Calculated properties

* hexagonal La2O3, complex formed by a Zr substitutional on La and an O self-interstitial (Zr_La–O_i), charge 0, spin 1/2, about Cs symmetry, nucleus: La with 7 O at 2.37 to 2.72 Å, 2.42 Å from the atom with the most spin: DD-PBE0 on HSE06 geometries (remark: this charge is never the stable one; the isotropic part lacks core polarization) ¹³⁹La Fermi contact hyperfine coupling 61.6 MHz, ¹³⁹La dipolar hyperfine term A_dip (A∥ = A_iso + 2A_dip) 21.1 MHz
* one additional O atom incorporated in an amorphous NbN matrix, without quantum tunnelling, averaged across cells: PBEsol + harmonic transition-state theory on rescaled r²SCAN geometries and vibrations (remark: not checked against measurements; a most stable site has a host atom moved to another place, and a lower one may have been missed; a cell of the glass isn't fully settled; the settled glass's own saddles weren't calculated, which makes the barrier unsure; for H in metallic glasses such barriers are mostly above the measured ones; a learned potential made the glass; may be off by several orders of magnitude) log10 diffusivity (m²/s, 25 °C) -54.6, log10 diffusivity (m²/s, 100 °C) -45.0, log10 diffusivity (m²/s, 400 °C) -28.0
* one Rh atom filling a single Si vacancy in the top atomic layer of the Si-terminated (021) facet of ZrSi2, lattice parameters c < a < b: rev-vdW-DF2 Rh height above the topmost atoms of the clean surface 0.03 Å, shift of Rh from its lattice site 0.09 Å, Rh–Si NN distance 2.33 Å, Rh–Zr NN distance 2.82 Å, net charge on rhodium (Bader partitioning) -1.04 e, Δr_max (host atoms) 0.06 Å
* Al(111) (clean surface), Co atom (in C11H10Co2O5; bonded to 4 C, and to 3 Al of the surface) of the adsorbed product of the step CCTBA → CO* + C11H10Co2O5* (CCTBA dissociates at its Co-C bond), adsorption density 0.91 nm⁻²: r²SCAN on r²SCAN+rVV10 geometries (remark: the product may have lower forms) ground-state partial charge on Co from Bader analysis 0.19 e, final-state Bader charge of Co, including the core-hole charge 0.20 e, core-hole-induced increase in the adsorbate's Bader electron count (overestimates CT) 0.74
* OH-terminated α-cristobalite SiO2(101) with 4.9 single Si-OH groups per nm², loss peak (mostly the O-H stretch of hydrogen-bonded OH bonded to Si) in the infrared difference spectrum (after less before, reacting groups only, field normal to the surface, 20 cm-1 line width) of the step Zn-O-H* + Hf(NMe2)4 → Zn-O-Hf(NMe2)3* + HNMe2 (earlier: ZnMe2 binds at O-H and loses Me as CH4, then H2O replaces the grafted group's Me with OH, releasing CH4), 1.6 nm² supercell: r²SCAN+rVV10 (remark: such values missed their lab check in r2SCAN+rVV10; the product may have lower forms) harmonic normal-mode frequency 2988 cm^-1
* a single Ag adatom on Fe(100): r²SCAN+rVV10 (remark: this method missed its lab check on metal adatoms) ΔE_ads from the free atom (negative = exothermic) -2.853 eV
* short-circuited TiN(111)/Hf0.5Zr0.5O2(001)/TiN(111) capacitor with a polar Pca2_1 film and N-terminated electrodes, abrupt-interface monodomain model, ordered alloy 8 cation planes thick, TiN (rock salt) epitaxially strained to the film, P vs. cubic fluorite, added O coverage of 1/2 per outermost cation at the upper interface, P toward the upper interface: r²SCAN+rVV10 (remark: not checked against measurements) bulk value of the average out-of-plane cation–anion polar shift 0.29 Å
* 4H-CSi, Au substitutional on Si (Au_Si), 4H polytype, charge -1, spin 1, on the hexagonal site of Si, about Cs symmetry, nucleus: C with 4 Si at 1.87 to 1.89 Å, 4.78 Å from the atom with the most spin, mean of 4 alike: DD-PBE0 on HSE06 geometries (remark: the ground state is unsure) isotropic ¹³C hyperfine coupling constant 7.19 MHz, b(¹³C) (where A∥ = a + 2b) 2.27 MHz, spin density integrated over the atom's Voronoi cell 0.040 electrons
* amorphous InGaZnO_x (In/Ga/Zn molar ratio 1/3/2), Ga atom (bonded to 4 O; 3.71 Å from the defect) at an O vacancy (charge 0; the missing O was bonded to 2 In and 2 Zn; nearest metals Zn at 1.4 Å, In at 1.8 Å, Zn at 2.3 Å, In at 3.1 Å and Zn at 3.2 Å): LAK on r²SCAN geometries (remark: such values missed their lab check; a learned potential made the glass) NQCC C_Q for Ga-71 5.9 MHz
* amorphous InGaZnO_x (In/Ga/Zn molar ratio 2/1/3), O atom (of a hydroxyl; neighbours Zn at 2.07 Å (which has 4 O), In at 2.18 Å (6 O), In at 2.38 Å (5 O); H at 0.972 Å; 0.97 Å from the defect) at interstitial H (charge -1; as a hydroxyl; nearest metals Zn at 2.5 Å, In at 2.5 Å, Zn at 2.5 Å, Zn at 2.6 Å and In at 2.7 Å): HSE06 on r²SCAN geometries (remark: such values missed their lab check; a learned potential made the glass; it may ionize in a larger cell; metals trap two of the electrons, and in HSE06 such forms are almost never as stable as charge +1) ¹⁷O C_Q -6.00 MHz, asymmetry parameter η of the electric field gradient tensor 0.29
* amorphous Si2N2O with surface concentrations [NH2] = 1.7 nm⁻², [OH] = 3.4 nm⁻² and [NH] = 3.4 nm⁻², etch step (*N)(*O)2SiF + HF(g) → (*N)(*O)SiF2 + *OH (HF breaking the Si-O back bond, with a neighbouring group of the surface as the proton's relay), Si site, starting neighbours F 1.59 Å, O 1.62 Å, O 1.62 Å, N 1.70 Å, the 1.62 Å bond breaks, 1.18 nm² surface cell: RPBE//r²SCAN+rVV10 (remark: not checked against measurements; its edge-sharing tetrahedra may be unusually reactive; one patch of a glass that a learned potential made; one site of one small amorphous model; the surface is metastable, as it has a lower form) reaction energy from separated reactants to product 0.02 eV
* free-standing (111) slab of polar orthorhombic (Pca21) ZrO2 with 6 cation layers, polar axis c, 1 OH⁻ on the positive face and 1 H⁺ on the negative face, with 1 Sr for Zr and 1 O vacancy per 46 Å² cell, dopants in the middle layers: r²SCAN+rVV10 (remark: not checked against measurements; the doped film is only metastable) layer-resolved mean bond-vector change on doping, cation layer 1 from the positive polar surface 0.02 Å, layer-resolved mean bond-vector change on doping, cation layer 2 from the positive polar surface 0.04 Å, layer-resolved mean bond-vector change on doping, cation layer 3 from the positive polar surface 0.15 Å, layer-resolved mean bond-vector change on doping, cation layer 4 from the positive polar surface 0.63 Å, layer-resolved mean bond-vector change on doping, cation layer 5 from the positive polar surface 0.29 Å, layer-resolved mean bond-vector change on doping, cation layer 6 from the positive polar surface 0.07 Å